1. CO2 on fluorinated β-Ga2O3(010) (2.9 terminal F and 8.7 bridging F per nm²), molecular adsorption, coverage 0.73 nm⁻²: r2SCAN+rVV10 (remark: the surface is metastable, as it has a lower form) shortest bond from adsorbate O to surface Ga 2.13 Å, largest change in C-O bond length on adsorption 0.018 Å
2. O2 on clean GaN(10-10), molecular adsorption, coverage 1.01 nm⁻²: r2SCAN+rVV10 shortest bond from adsorbate O to surface Ga 1.86 Å, shortest bond from adsorbate O to surface N 1.45 Å, largest change in O-O bond length on adsorption 0.274 Å
3. AlMe2(OiPr) adsorbed on amorphous InGaZnO4 with 6.9 OH per nm², molecular adsorption, coverage 0.86 nm⁻²: r2SCAN+rVV10 (remark: one small patch, and a learned potential made the glass; the surface is metastable, as it has a lower form; a bond of the surface opens) shortest bond from adsorbate O to surface Ga 1.89 Å, shortest bond from adsorbate Al to surface O 1.78 Å, largest change in Al-O bond length on adsorption 0.156 Å, largest change in Al-C bond length on adsorption 0.040 Å, largest change in C-O bond length on adsorption 0.038 Å